{"compound": "Ga3AsSb2(010) surface", "space_group": "Imm2", "system": "6.4 Å film", "method": "DFT-LDA", "ionization energy [eV]": 5.02}
{"compound": "zincblende GaP(110) surface", "space_group": "F-43m", "system": "9.6 Å film", "method": "PBE+D3", "ionization energy [eV]": 5.36, "measured": "ionisation energy 5.98 eV (single crystal, (110) face, 1x1 surface)"}
{"compound": "ZnHgMgTe3(11-20) surface", "space_group": "P3m1", "system": "6.7 Å film", "method": "r²SCAN", "ionization energy [eV]": 5.46}
{"compound": "BN", "space_group": "P-6m2", "system": "2D form, 4 layers", "method": "HSE06@PBE", "remark": "doubtful", "ionization energy [eV]": 6.68}